First-principles data

r2SCAN+D3(BJ) run on In4SeS3 in P1, no. 1, (001) biaxial strain, ε_∥ = +1.5%, ε_⊥ = 0 finished: mean distance to the nearest neighbour = 2.573 Å, shortest distance from Se to its first shell of neighbours = 2.662 Å, longest distance from Se to its first shell of neighbours = 2.699 Å
r2SCAN+rVV10 run on TaPbS3Te in P3m1, no. 156, at 0.5 GPa finished: density of states within about 0.2 eV of the Fermi level = 0.492 states/eV per atom
DFT (PBE) run on TiSiC2 in P3m1, no. 156 finished: electron effective mass = 2.66 m_e
DFT-LDA run on Li2SrGa2 in I4/mmm, no. 139 finished: density of states within about 0.2 eV of the Fermi level = 0.315 states/eV per atom
PET-MAD-S 1.6 (machine-learned potential) run on InGa3Al4N8 in Pm finished: formation energy = -1.06 eV/atom
EAM (force field) run on MoSi2-type Au2Al, at 16 GPa (remark: without LO-TO splitting) finished: highest zone-center phonon = 266 cm-1
AM05 run on HfRe2 in P63/mmc finished: calculated band gap = 0.00 eV [measured: band gap 0 eV (C14, a metal, no gap)]
r2SCAN meta-GGA run on CdMnTe2 in R3m, no. 160 (remark: not the ground state; doubtful: it includes the strain energy of another functional's geometry) finished: formation energy = -0.55 eV/atom
DFT (PBE) run on D03 Ni3Sb finished: density of states within about 0.2 eV of the Fermi level = 0.681 states/eV per atom, mean Fermi velocity = 5.068 10⁵ m/s
DFT (PBE) run on In2O3 in Pbcn, -1% biaxial strain in the (100) plane finished: longest distance from In to its first shell of neighbours = 2.356 Å, strain normal to the (100) plane = 1.112 %
DFT-LDA run on MoRu2Co in P-6m2 (remark: doubtful: it includes the strain energy of another functional's geometry) finished: formation energy = 0.13 eV/atom
DFT-LDA run on RbInS2 in I-42d, at 1.5 GPa finished: hole mass (harmonic mean over directions) = 0.589 m_e
MACE-MPA-0 (machine-learned potential) run on Ru4GeSi3 in R3, no. 146, +1.5% [0001] uniaxial strain, lateral dimensions fixed finished: energy relative to the unstrained cell = 3.075 meV/atom, uniaxial stress, positive in tension = 4.711 GPa
PBE0 run on Li4AuCuSb2 in R3m, no. 160, (0001) biaxial strain, ε_∥ = +3%, ε_⊥ = 0 finished: calculated band gap = 0.93 eV
DFT (PBEsol) run on Hf2TiGeO8 in P2/m finished: calculated band gap = 2.13 eV
DFT-LDA run on Y2Ga2AlInN6 in P1, no. 1, +0.75% [001] uniaxial strain finished: volume = 13.3 Å³/atom
SevenNet-l3i5+D3(BJ) (machine-learned potential) run on InGa3Se4 in P3m1, no. 156, -1% (0001) biaxial strain finished: energy relative to the unstrained cell = 1.660 meV/atom, mean in-plane stress, positive in tension = -1.050 GPa
DFT (PBE) run on MgHgSeTe in P3m1, no. 156 finished: lowest optical phonon at the zone centre (negative if imaginary) = 31.67 cm⁻¹
Stillinger-Weber (force field) run on Hg2Zn5S6Te in R3m, no. 160 (remark: without LO-TO splitting) finished: highest zone-center phonon = 448 cm-1
r2SCAN meta-GGA run on K2CaV4O12 in P4/mmm, no. 123 finished: largest spin moment on one atom = 0.000 μB
revPBE run on TaSiC2 in P3m1, no. 156 finished: density of states within about 0.2 eV of the Fermi level = 0.209 states/eV per atom
DFT (PBE) run on CaCdAsCl in P-6m2, no. 187 (remark: doubtful) finished: elastic constant C44 = 10.51 GPa, Poisson's ratio (Hill average) = 0.347, longitudinal speed of sound in a polycrystal = 3.866 km/s, transverse speed of sound in a polycrystal = 1.871 km/s, elastic Debye temperature = 201.9 K
MACE-MPA-0 (machine-learned potential) run on BeCd2ZnSe4 in Pm, no. 6 (remark: without LO-TO splitting) finished: highest zone-center phonon = 455 cm-1
PET-OMAD-S (machine-learned potential) run on PbSi2N4 in P21/m, no. 11 finished: bulk modulus = 170 GPa
DFT (PBEsol) run on TiVFe2 in P4/mmm, +2% biaxial strain in the (001) plane finished: magnetic moment = 0.17 μB/atom
CHGNet 0.3.0 (machine-learned potential) run on ReMoN2O2 in Pc, no. 7 finished: lowest optical phonon at the zone centre (negative if imaginary) = 82.32 cm⁻¹
r2SCAN meta-GGA run on c-HfO2 (remark: doubtful: it includes the strain energy of another functional's geometry) finished: energy relative to the P42/nmc structure = 37.11 meV/atom
PET-OMat-S (machine-learned potential) run on VWN2 in P-6m2, no. 187 finished: volume = 9.6 Å³/atom
DFT (PBEsol) run on SnGe3Si2N8 in Pm, no. 6 finished: electron effective mass = 0.31 m_e
optB88-vdW run on HgS in P3221, no. 154 finished: calculated smallest direct gap = 0.744 eV [measured: band gap 2.1 eV (cinnabar (alpha), direct)]
SevenNet-l3i5 (machine-learned potential) run on Li2MnN2 in P-3m1, no. 164 finished: lowest optical phonon at the zone centre (negative if imaginary) = 272.9 cm⁻¹
DFT (PBEsol) run on BaHfZn2 in P4/mmm, no. 123, +2% [110] uniaxial strain, lateral dimensions fixed (remark: without LO-TO splitting) finished: highest zone-center phonon = 151 cm-1